Computed values

LDA run on bilayer of α-In2Se3-type In2S3 (fourfold side down) on α-In2Se3-type In2S3 (fourfold side up) midway between AcBbA BaAcB and AcBbA CbBaC stacking, stacking listed bottom to top, anions in uppercase (remark: not checked against measurements; a layer's own planes slip at some shifts, so it may keep its form only by symmetry) finished: energy relative to AcBbA BaAcB stacking = 19.72 meV per unit cell, interlayer separation measured between the facing planes of atoms = 2.981 Å
r²SCAN+rVV10 run on amorphous SiO₂ surface with an OH density of 4.1 nm⁻², reaction O-H* + MoO2Cl2 → O-MoO2Cl* + HCl at a full inhibitor layer of butylphosphonic acid (bound by BuPO3H2 + OH* → PC4H10O3* + H2O; 3.4 per nm²), less one molecule per cell,, lateral cell area: 1.45 nm² (remark: an unconfirmed saddle; one patch of a glass that a learned potential made; the slab has a lower form) finished: dTS(H–Cl), reacting atoms = 1.42 Å, dTS(Mo–O), reacting atoms = 2.11 Å, dTS(O–H), reacting atoms = 1.41 Å, dTS(Mo–Cl), reacting atoms = 2.90 Å
PBEsol run on Ni (space group No. 225), Cd impurity on the (100) surface, surface: vicinal (9 1̄ 1) (no reconstruction), step-edge direction: [011], terrace width: 11.0 Å, coverage: 1 Cd per 7.3 Å of step, reference: Cd substituted for top-layer Ni at mid-terrace (remark: not checked against measurements) finished: site energy for substitution of a step-edge Ni atom = -0.08 eV, relative energy of the solute on a first-layer Ni lattice site at the base of the step = 0.67 eV, energy of the adatom site at the step, with the extra Ni atom at its bulk chemical potential = -0.10 eV, site energy as a terrace adatom (extra Ni atom referenced to the bulk) = 0.29 eV
transition-state theory on ωB97M-V//r²SCAN+rVV10 run on a-Si₃N₄ with 4.3 NH₂/nm² and 4.3 NH/nm², MoO2Cl2 adsorbed on a full inhibitor layer of CF3C2H4SH (bound by CF3C2H4SH + NH2* → C3H4SF3* + NH3; 3.4 per nm²), lateral cell area: 1.16 nm² (remark: not checked against measurements; one patch of a glass that a learned potential made; the slab has a lower form; with estimated vibrations) finished: log10 of the rate constant for non-dissociative desorption in s⁻¹ at 250 °C = 12.4
RPBE//r²SCAN+rVV10 run on clean (100) surface of TiN, reaction SiMe(NMe2)3 → C7H20N3Si* + H* (by C-H scission, with the H going to the surface's N; SiMe(NMe2)3 = tris(dimethylamino)(methyl)silane), lateral cell area: 1.16 nm² (remark: not checked against measurements) finished: ΔE_rxn (separated reactants → adsorbed products) = 2.05 eV
rev-vdW-DF2 run on antiparallel bilayer of HfS2 on H-MoTe2 sliding from AbA BaC to AbA CbA stacking, site order bottom to top, uppercase = anion, coherently strained layers (remark: not checked against measurements) finished: in-plane lattice constant = 3.568 Å
TASK on r²SCAN geometries run on 3C-SiC (F-43m) with Bi on 3.12% of the C sites (1.5×10²¹ cm⁻³), periodic array of neutral dopants, at the undoped r2SCAN lattice, no spin-orbit coupling (remark: not checked against measurements) finished: fraction of spectral weight remaining in the unfolded band at the Fermi surface (FS) = 66 %, Bi-projected weight of the band at EF = 6.0 %, replaced-atom character of the undoped band at the Fermi surface = 0.9 %
r²SCAN-D4//ωB97X-D3(BJ) run on gaseous Ti(OH)⁻, triplet, anion of: hydroxotitanium (remark: the singlet is spin-contaminated, so the true gap is probably about twice this) finished: ΔE(triplet → singlet) excluding zero-point energy = 0.39 eV
B3LYP-D4/C-PCM run on aqueous oxidation of the Si-Si bond of SiH2(OH)-SiH2CH3 (a cluster model of carbon-doped silicon) by peracetic acid, with 3 extra water molecules treated explicitly, 1 mol L⁻¹ etchant, oxidation via a multistep mechanism (remark: this method missed its lab check) finished: ΔG at 25 °C from the lower to the upper of the two points defining the ωB97M-V barrier = 61.4 kJ mol⁻¹
rev-vdW-DF2//r²SCAN+rVV10 run on SiH3(NMe2) adsorbed on Si(100)-(2×1), with one Cl on each dimer atom, coverage 0.85 per nm², intact (remark: not checked against measurements) finished: Ead (negative values indicate attraction to the surface) = -0.30 eV
harmonic transition-state theory on rev-vdW-DF2 run on the reaction RhCl(PF3)2* + Al* → Rh(PF3)2* + AlCl* on Rh(111) (remark: this method missed its lab check on barriers; a lower minimum than the products' lies just after the saddle) finished: log10 of the backward rate constant in site⁻¹ s⁻¹ at 300 °C and unit coverages = 6.8
r²SCAN ΔSCF on r²SCAN+rVV10 geometries run on clean Ir(111) surface, N atom (in C2H6N; bonded to 2 C, and to 2 Ir of the surface) of the adsorbed product of the step SiMe3* → SiMe2* + Me* (earlier: SiMe3(NMe2) dissociates at its bond to NMe2), at a coverage of 0.98/nm² (remark: not checked against measurements; the product may have lower forms) finished: N 1s binding energy plus the adsorbate-free surface's work function, minus the 1s binding energy of N bonded to 2 C and one Si in gas-phase Me3SiNMe2 = 0.49 eV, initial-state shift ΔE_init(N 1s) relative to N bonded to 2 C and Si in a free SiMe3(NMe2) molecule, corrected by adding the work function of the slab without adsorbate = 3.98 eV, core-hole screening contribution to the N 1s BE shift with respect to N bonded to 2 C and one Si in the free Me3SiNMe2 molecule, with the pre-adsorption work function added = -3.49 eV